Simulation summary

Task: estimate the LAK + Boltzmann transport with a constant mean free path result for CsCu4Se3 (P4/mmm) (r2SCAN structure) (remark: not checked against measurements).
Answer: transverse orbital magnetoresistance Δρ/ρ (averaged over three axes, with field times mean free path at 100 T nm) 0.96 %, transverse orbital magnetoresistance Δρ/ρ (averaged over three axes, with field times mean free path at 1000 T nm) 29 %, longitudinal orbital magnetoresistance Δρ/ρ (averaged over three axes, with field times mean free path at 100 T nm) 0.20 % and longitudinal orbital magnetoresistance Δρ/ρ (averaged over three axes, with field times mean free path at 1000 T nm) 2.9 %

Task: estimate the PBE0-D3(BJ)//ωB97X-D3(BJ) result for the gas-phase dissociative ionization e⁻ + ZnEt(nPr) → ZnEt + nPr⁺ (rearranged) + 2 e⁻ (remark: not checked against measurements).
Answer: thermochemical threshold energy at 0 K 9.91 eV

Q: What does DFT (r2SCAN) give for a F–Sb defect pair (F_i–Sb_Si) in zinc-blende Si0.5Ge0.5 (atomically ordered alloy, global-minimum geometry for each charge state q) (remark: not checked against measurements)?
A: The relaxation volume (charge 0) is 19.1 Å³, the slope of the formation energy with tensile biaxial strain in the (001) plane (charge 0, minimum over orientations) is -131 meV/%, the slope of the formation energy with tensile biaxial strain in the (001) plane (charge 0, maximum over orientations) is -130 meV/%, the slope of the formation energy with tensile strain under uniaxial stress along [110] (charge 0, minimum over orientations) is -76 meV/% and the slope of the formation energy with tensile strain under uniaxial stress along [110] (charge 0, maximum over orientations) is -50 meV/%.

Q: What does r2SCAN+rVV10 give for layered hexagonal (held flat) ZnO with Li on 4.17% of the cation sites and In on 4.17% of the cation sites (stress-free, one quasi-random Zn44Li2In2O48 cell)?
A: The effective coordination number of Zn is 4.4, the mean bond length of Zn is 2.023 Å, the effective coordination number of Li is 4.1, the mean bond length of Li is 2.039 Å, the effective coordination number of In is 4.9 and the mean bond length of In is 2.101 Å.

Q: What does PBE0-D3(BJ) give for gaseous [Ag(Me-amd)]2 (Me-amd: N,N'-dimethylacetamidinato)?
A: The dipole moment is 0.01 D, the HOMO energy is -5.21 eV, the calculated HOMO-LUMO gap is 4.86 eV, the zero-point energy is 695.0 kJ/mol, the standard entropy at 298 K is 593 J/(mol K) and the harmonic wavenumber of the strongest infrared band is 1609 cm-1.

Task: estimate the scalar-relativistic CCSD(T) result for a free pair of neutral strontium and cadmium atoms (lowest electronic state found, head-on collision, vs. center-of-mass energy) (remark: not checked against measurements).
Answer: distance of closest approach (at 3000 eV) 0.4808 Å

Q: What does r2SCAN-D4//ωB97M-V give for the gas-phase reaction TaH5 + NH3 → TaH4(NH2) + H2 (remark: not checked against measurements; the reactants first form a complex; the barrier from the reactants' complex may be much higher)?
A: The activation enthalpy at 298 K (one step, from separated reactants) is -52.9 kJ/mol.

Task: estimate the ωB97M-V//ωB97X-D3(BJ) result for gaseous InMe2(OSiH3) (name: dimethyl(siloxo)indium).
Answer: C 2p share of the orbital emptied by vertical ionization 45 %, O 2p share of the orbital emptied by vertical ionization 32 %, H 1s share of the orbital emptied by vertical ionization 12 %, In 5p share of the orbital emptied by vertical ionization 4 % and root-mean-square radius of the orbital emptied by vertical ionization 2.3 Å

Q: What does PBEsol on r2SCAN geometries give for substitutional Mn on the Ti site (Mn_Ti) in TiAlN2 (I4_1/amd, tetragonal) (ordered alloy)?
A: The magnetic moment of Mn is 2.29 μB.

Task: estimate the PBEsol (partly with r2SCAN force constants) + T-matrix and Boltzmann transport result for substitutional Mn on the Al site (Mn_Al) in w-aluminum nitride (orientation-averaged, defect charge +2, spin moment 2 μ_B, concentration 1·10²⁰ cm⁻³, neglecting scattering by free electrons and holes) (remark: the same calculation in r2SCAN missed its lab check on dopants that give free carriers; the defect's scattering is probably a little low; leaves out scattering by the defect's spin or reorientation).
Answer: lattice thermal conductivity at 300 K (with only the defect's force-constant change) 223 W/(m K)

Q: What does ωB97M-V//ωB97X-D3(BJ) give for the gas-phase dissociative electron attachment e⁻ + SnMe3(NSi2H6) → SnMe3⁻ + NSi2H6 (remark: not checked against measurements)?
A: The thermochemical threshold energy at 0 K is 2.21 eV.

Q: What does CCSD(T)//ωB97X-D3(BJ) give for the gas-phase ion-pair dissociation e⁻ + SiFBr2I → SiBr2I⁺ + F⁻ + e⁻ (remark: not checked against measurements)?
A: The thermochemical threshold energy at 0 K is 10.45 eV.

Task: estimate the transition-state theory on rev-vdW-DF2//r2SCAN+rVV10 result for the reaction SiHCl3(g) → SiCl3* + H* (dissociative adsorption) at two neighbouring atoms of a step's edge (bare Si and bare Si) on otherwise H-terminated Si(001)-(2×1) with nonrebonded SB steps (slab model with a 4.73 nm² lateral cell) (remark: r2SCAN+rVV10 missed its lab check on barriers; a spin crossing wasn't calculated; its electronic state is in doubt).
Answer: log10 of the rate of crossing the barrier in s⁻¹ (from the gas at 1 Torr, per free site, 400 °C) 2.2, log10 of the rate of crossing the barrier in s⁻¹ (from the gas at 1 Torr, per free site, 600 °C) 2.2, log10 of the rate of crossing the barrier in s⁻¹ (from the gas at 1 Torr, per free site, 800 °C) 2.2, log10 of the rate of crossing the barrier in s⁻¹ (from the gas at 1 Torr, per free site, 1000 °C) 2.2, log10 of the rate constant of crossing the barrier in s⁻¹ (from the adsorbed state, 400 °C) 10.7 and log10 of the rate constant of crossing the barrier in s⁻¹ (from the adsorbed state, 600 °C) 11.1

Task: estimate the RPBE result for the fcc Rh(111) / fcc Ir(111) junction (the lowest in energy of 3 small samples, listed from the bottom up, strained by up to 0.6%, close-packed rows parallel, with about 25% of the atoms exchanged at random between the two interfacial planes) (remark: the same calculation in r2SCAN missed its lab check; the mixing is imposed, and needn't be stable).
Answer: work of adhesion (between the lower Rh and the upper Ir, including the energy of unmixing) 4.01 J/m²

Task: estimate the CCSD(T)//ωB97X-D3(BJ) result for the gas-phase dissociative ionization e⁻ + ZnH(SiMe3) → Zn(SiMe3) + H⁺ + 2 e⁻ (remark: not checked against measurements).
Answer: thermochemical threshold energy at 0 K 16.81 eV

Q: What does harmonic transition-state theory on r2SCAN+rVV10//rev-vdW-DF2 give for the reaction Ti(NH2)CpCl3* → Ti(HCl)Cp(NH)Cl2* on N/Ti-terminated TiN(100) (remark: the same calculation in rev-vdW-DF2 missed its lab check on barriers; no saddle, and the path may rise further; a reactant or product has no intact minimum)?
A: The log10 of the forward rate constant in s⁻¹ (200 °C) is -13.3, the log10 of the forward rate constant in s⁻¹ (300 °C) is -8.5 and the log10 of the forward rate constant in s⁻¹ (400 °C) is -5.1.